{"compound": "Ba₂SrSn₃O₉", "space_group": "Cmmm", "method": "MACE-MPA-0 (machine-learned potential)", "volume [Å^3/atom]": 14.4}
{"compound": "Mo₂Si₅C₇", "space_group": "R3m", "system": "external pressure of 4 GPa", "method": "GFN1-xTB (tight binding)", "electronic DOS in a window of about ±0.4 eV centered on the Fermi energy [states/eV per atom]": 0.391}
{"compound": "La2ScAlO6", "space_group": "P4/mmm", "system": "at 3 GPa", "method": "GGA-PBEsol", "volume [Å^3/atom]": 11.7}
{"compound": "CsCl-type RbCl", "system": "+3% isotropic strain within the (111) plane", "method": "GGA-PBEsol", "theoretical band gap [eV]": 4.78, "experimental value": "unstrained RbCl (rocksalt, Fm-3m): band gap = 8.2 eV (80 K, direct, Γ15(3/2)-Γ1 interband threshold, optical absorption)"}
{"compound": "VAlO₃", "space_group": "R3̄", "system": "-3% isotropic strain within the (0001) plane", "method": "LAK", "net magnetization [μB/atom]": 0.40}
{"compound": "ordered TiS₁.₇₅Te₀.₂₅", "space_group": "Pm", "method": "PBE+D3(BJ)", "cell parameter a [Å]": 5.810, "b lattice parameter [Å]": 3.293, "lattice parameter c [Å]": 12.14, "ρ [g/cm³]": 3.884, "average nearest-neighbor distance ⟨dNN⟩ [Å]": 2.424, "β (conventional cell) [degrees]": 90.36}
{"compound": "TiNbO₄", "space_group": "I4̄m2", "system": "uniaxial ε_[100] = +1.5%, ε⊥ = 0", "method": "GGA-PBE", "average nearest-neighbor distance ⟨dNN⟩ [Å]": 2.012, "shortest Nb nearest-neighbour distance [Å]": 2.006, "maximum first-shell bond length around niobium [Å]": 2.045}
{"compound": "Sn3MgO4", "space_group": "P4mm", "method": "PBE+D3(BJ)", "CBM effective mass [m0]": 0.49}